Simulation summary

a-InGaZnO4 (low density, 5.24 g/cc), O atom (bonded to 1 In, 1 Ga and 1 Zn at 1.83 to 2.21 Å), defect-free, quenched sample 8 by DFT-r2SCAN (remark: such values missed their lab check; a learned potential made the glass) => C_Q (e²qQ/h) of ¹⁷O 4.98 MHz, EFG asymmetry parameter η 0.65